Calculated properties

- Zr3Ni4As4 (Pm): DFT-r2SCAN compression modulus 144 GPa